Crystal & Symmetry & Theory & Remark & Computed E$_{g}$ [eV] & experimental value \\
\hline
Mn$_{10}$Ge$_{3}$Si$_{3}$ & P$\bar{6}$2m & r²SCAN & - & 0.00 & - \\
BaPbBiAsF4 & P3m1 & rev-vdW-DF2 & - & 0.70 & - \\
InSe & Pnma & DD-RSH-CAM with spin-orbit coupling & - & 2.14 & InSe (hexagonal): band gap 1.32 eV (30 K) \\
Na$_{2}$Zn$_{4}$W$_{4}$SiO$_{16}$F$_{6}$ & C2/m & HSEsol & - & 4.69 & - \\
Cs8Zn3BeTi4O16 & I-4 & r²SCAN & - & 4.75 & - \\
Rb2BaPdV2O8 & P-1 & r2SCAN+rVV10 & - & 1.99 & - \\
Bi$_{4}$CdS$_{7}$ & P$\bar{3}$m1 & r2SCAN+rVV10 & - & 1.05 & - \\
La$_{3}$Zn$_{2}$N$_{3}$ & I4/mmm & r²SCAN & - & 0.00 & - \\
LiSm$_{3}$SiSe$_{4}$S$_{3}$ & P6$_{3}$ & HSE & 4f levels left out & 2.42 & - \\
Ni$_{2}$O$_{3}$ & Fddd & r2SCAN+U & - & 0.89 & - \\
AgHgAl$_{2}$SbTe$_{3}$ & Pmm2 & HSE & - & 0.70 & - \\
BeInAlSiAs$_{4}$ & I$\bar{4}$ & HSE & - & 1.72 & - \\
MgIn$_{2}$SiP$_{4}$ & I$\bar{4}$2m & r2SCAN+rVV10 & - & 1.99 & - \\
AcOI & P4/nmm & r2SCAN+rVV10 & - & 4.23 & - \\
CsPr$_{2}$LuI$_{2}$O$_{12}$ & R$\bar{3}$ & r2SCAN0 & 4f levels left out & 6.21 & - \\
LiGa2F6 & P42/mnm & r²SCAN & - & 0.00 & - \\